Calculated properties

Compound & Symmetry & System & Functional & Work function φ [eV] \\
\hline
FeCo$_3$Ge(100) slab & Cmcm & - & r²SCAN & 4.68 \\
YCuSi(11$\bar{2}$4) slab & P6$_3$/mmc & - & r²SCAN & 3.67 \\
CaNbO3 & Pnma & (121) surface & GGA-PBEsol & 2.91 \\
TaCu$_3$(103) slab & P4/mmm & - & r²SCAN & 4.40 \\
DyPdIn(30$\bar{3}$2) slab & P$\bar{6}$2m & - & r²SCAN & 3.71 \\
TiPtSi & Pnma & (100) surface & r²SCAN & 3.12 \\
CaNi$_3$Zn$_2$(100) slab & Cmmm & spin-unpolarized & r²SCAN & 3.82 \\
HfTi$_2$C$_3$(01$\bar{1}$2) slab & P$\bar{3}$m1 & - & r²SCAN & 4.41 \\
Hf4NiGa & P4/mcc & (001) surface & r²SCAN & 4.23 \\
Mg$_2$Ni$_7$(40$\bar{1}$) slab & C2/m & - & GGA-PBEsol & 4.31 \\
Co3Al2Sn2 & Immm & (101) surface & r²SCAN & 4.67 \\
Y$_2$FeRh$_3$(10$\bar{1}$2) slab & P6$_3$/mmc & - & r²SCAN & 3.24 \\
CuFeO$_3$(0001) slab & R$\bar{3}$ & - & r²SCAN & 5.65 \\
Hf$_2$TaGe$_2$(221) slab & P4/mbm & - & r²SCAN & 4.06 \\
TiWP$_2$(10$\bar{1}$2) slab & P$\bar{3}$m1 & - & r²SCAN & 4.22 \\
Co$_4$Ga$_3$Ge(211) slab & Im$\bar{3}$m & - & r²SCAN & 4.60 \\